First-principles data

[vdW-DF-cx] AlNbO4 [P21212], -1% biaxial strain in the (100) plane: strain energy E_s = 2.145 meV/atom, average in-plane normal stress (+ tensile, − compressive) = -3.363 GPa
[PBEsol] AuSi₂ [Pbca, orthorhombic], strained +1.5% in shear between [100] and [001]: strain energy E_s = 0.613 meV/atom, σ_shear = 0.763 GPa
[r2SCAN-L] InAl₇N₂P₆ [Pmm2, orthorhombic], [010] axis strained uniaxially by +2.4%: strain energy E_s = 4.627 meV/atom, stress along the uniaxial loading direction (positive for tension) = 3.394 GPa
[PBEsol] CrPd₃ [I4/mmm, tetragonal], -1.6% biaxial strain parallel to (001): strain energy E_s = 4.930 meV/atom, average in-plane normal stress (+ tensile, − compressive) = -3.779 GPa